Formula, Space group, Case, Theory, Result, measured
W2NiC2, Pmm2, -, DFT (r2SCAN), mass density 14.30 g/cm^3; formation energy with respect to competing phases 39 meV/atom; atomization energy per atom 7.27 eV atom⁻¹; density of states at the Fermi level 0.34 per eV per atom, -
Ca2Pd2O5, Pbam, -, DFT (r2SCAN), mass density 5.37 g/cm^3; formation energy with respect to competing phases 146 meV/atom; atomization energy per atom 4.63 eV atom⁻¹, -
SrB2O3(OH)2, P21, -, r2SCAN+rVV10, mass density 3.69 g/cm^3; formation energy with respect to competing phases 49 meV/atom; atomization energy per atom 5.72 eV atom⁻¹, -
In2WO3, P21/c, -, DFT (r2SCAN), mass density 7.42 g/cm^3; atomization energy per atom 5.08 eV atom⁻¹; density of states at the Fermi level 0.21 per eV per atom, -
SrAg5Bi3, P3, -, DFT (r2SCAN), mass density 9.03 g/cm^3; formation energy with respect to competing phases 45 meV/atom; atomization energy per atom 2.75 eV atom⁻¹; density of states at the Fermi level 0.26 per eV per atom, -
ScCr2N2, R-3m, -, DFT (r2SCAN), mass density 5.29 g/cm^3; formation energy with respect to competing phases 115 meV/atom; atomization energy per atom 5.23 eV atom⁻¹; density of states at the Fermi level 0.02 per eV per atom, -
BiMo2O7, P21, -, r2SCAN+rVV10, mass density 6.43 g/cm^3; formation energy with respect to competing phases 46 meV/atom; atomization energy per atom 5.38 eV atom⁻¹; density of states at the Fermi level 0.12 per eV per atom, -
Hf3P4, Amm2, -, r2SCAN+rVV10, mass density 8.96 g/cm^3; formation energy with respect to competing phases 63 meV/atom; atomization energy per atom 6.11 eV atom⁻¹; density of states at the Fermi level 0.18 per eV per atom, -
MgZn3S4, Pmc21, -, DFT (r2SCAN), mass density 3.42 g/cm^3; formation energy with respect to competing phases 178 meV/atom; atomization energy per atom 3.22 eV atom⁻¹, -
CrIr2O6, Pnnm, -, r2SCAN+rVV10, mass density 9.59 g/cm^3; atomization energy per atom 5.42 eV atom⁻¹; density of states at the Fermi level 0.245 per eV per atom, -
MnCo2Ga4, Cmmm, -, DFT (r2SCAN), mass density 7.89 g/cm^3; formation energy with respect to competing phases 24 meV/atom; atomization energy per atom 3.63 eV atom⁻¹; density of states at the Fermi level 0.29 per eV per atom, -
alpha-MnS, -, -, r2SCAN+rVV10, mass density 4.24 g/cm^3; atomization energy per atom 4.36 eV atom⁻¹, "density 4.0546 g/cm³ (alabandite, X-ray), cohesive energy 773.7 kJ/mol (298.15 K, atomisation enthalpy at 298 K)"
CrMn, Pm-3m, -, DFT (r2SCAN), mass density 6.30 g/cm^3; atomization energy per atom 3.34 eV atom⁻¹; density of states at the Fermi level 0.665 per eV per atom, -
Sr4O3, Cmmm, -, DFT (r2SCAN), mass density 4.50 g/cm^3; formation energy with respect to competing phases 128 meV/atom; atomization energy per atom 4.67 eV atom⁻¹, -
Pb3Se4, C2, -, r2SCAN+rVV10, mass density 7.66 g/cm^3; formation energy with respect to competing phases 46 meV/atom; atomization energy per atom 3.40 eV atom⁻¹, -
BiAl2Se5, P21/c, -, r2SCAN+rVV10, mass density 4.80 g/cm^3; formation energy with respect to competing phases 81 meV/atom; atomization energy per atom 3.62 eV atom⁻¹, -
BaGe2P2, P42mc, -, DFT (r2SCAN), mass density 4.57 g/cm^3; formation energy with respect to competing phases -21 meV/atom; atomization energy per atom 3.94 eV atom⁻¹, "density 4.6 g/cm³ (single crystal, measured density)"
Mn4BiAs2, P63/mmc, -, DFT (r2SCAN), mass density 6.84 g/cm^3; formation energy with respect to competing phases 40 meV/atom; atomization energy per atom 3.27 eV atom⁻¹; density of states at the Fermi level 0.16 per eV per atom, -
TeS2, C2, no spin, r2SCAN+rVV10, mass density 3.94 g/cm^3; atomization energy per atom 2.83 eV atom⁻¹, -
Mn2Ni3Si3, Im-3m, -, DFT (r2SCAN), mass density 6.48 g/cm^3; formation energy with respect to competing phases 180 meV/atom; atomization energy per atom 4.64 eV atom⁻¹; density of states at the Fermi level 0.48 per eV per atom, -
MgHfTa2N4, Pmma, -, DFT (r2SCAN), mass density 12.17 g/cm^3; formation energy with respect to competing phases -34 meV/atom; atomization energy per atom 6.96 eV atom⁻¹; density of states at the Fermi level 0.01 per eV per atom, -
KLaTc2O6, R32, -, DFT (r2SCAN), mass density 6.33 g/cm^3; atomization energy per atom 5.73 eV atom⁻¹, -
CuW2O6, R32, -, DFT (r2SCAN), mass density 8.43 g/cm^3; formation energy with respect to competing phases 120 meV/atom; atomization energy per atom 6.03 eV atom⁻¹; density of states at the Fermi level 0.20 per eV per atom, -
CrFeGe, Pnma, no spin, DFT (r2SCAN), mass density 8.57 g/cm^3; atomization energy per atom 3.67 eV atom⁻¹; density of states at the Fermi level 1.24 per eV per atom, -